First-principles data

At the r2SCAN level, Ru4Nb10O7 (space group P4/mmm) shows a D_calc of 8.55 g/cm³, an E_hull (compound itself excluded from the hull) of 57 meV/atom, a cohesive energy of 6.73 eV per atom and a DOS(E_F) of 0.46 per eV per atom.